Q: What does Ziman's formula (on r2SCAN's electron-phonon coupling, with PBEsol's spin-orbit correction) give for LaSn$_{2}$ (space group Cmmm)?
A: The temperature coefficient of the phonon-limited resistivity at 300 K (r2SCAN, with any spin-orbit correction) is 0.342 % per K.

Task: estimate the Ziman's formula (on r2SCAN's electron-phonon coupling, with PBEsol's spin-orbit correction) result for Ni5Zn2Sn (space group I4/mmm).
Answer: temperature coefficient of the phonon-limited resistivity at 300 K (r2SCAN, with any spin-orbit correction) 0.360 % per K

Q: What does Ziman's formula (on r2SCAN's electron-phonon coupling, with PBEsol's spin-orbit correction) give for HfNiPZr (space group P2$_{1}$/m)?
A: The temperature coefficient of the phonon-limited resistivity at 300 K (r2SCAN, with any spin-orbit correction) is 0.372 % per K.

Task: estimate the Ziman's formula (on r2SCAN's electron-phonon coupling, with PBEsol's spin-orbit correction) result for ordered Hf$_{0.5}$Zr$_{0.5}$ (space group P$\bar{6}$m2) (spin-orbit: if heavy).
Answer: temperature coefficient of the phonon-limited resistivity at 300 K (r2SCAN, with any spin-orbit correction) 0.352 % per K

Task: estimate the Ziman's formula (on r2SCAN's electron-phonon coupling, with PBEsol's spin-orbit correction) result for AlB$_{2}$W$_{2}$ (space group Cmmm) (spin-orbit: if heavy).
Answer: temperature coefficient of the phonon-limited resistivity at 300 K (r2SCAN, with any spin-orbit correction) 0.433 % per K

Q: What does Ziman's formula (on r2SCAN's electron-phonon coupling, with PBEsol's spin-orbit correction) give for GeSc$_{4}$Te$_{3}$ (space group R$\bar{3}$m) (spin-orbit: if heavy)?
A: The temperature coefficient of the phonon-limited resistivity at 300 K (r2SCAN, with any spin-orbit correction) is 0.353 % per K.

Q: What does Ziman's formula (on r2SCAN's electron-phonon coupling, with PBEsol's spin-orbit correction) give for WAlSi (space group Fdd2) (spin-orbit: if heavy)?
A: The temperature coefficient of the phonon-limited resistivity at 300 K (r2SCAN, with any spin-orbit correction) is 0.388 % per K.

Q: What does Ziman's formula (on r2SCAN's electron-phonon coupling, with PBEsol's spin-orbit correction) give for AlHf$_{2}$N MAX phase (space group P6$_{3}$/mmc) (spin-orbit: if heavy)?
A: The temperature coefficient of the phonon-limited resistivity at 300 K (r2SCAN, with any spin-orbit correction) is 0.400 % per K.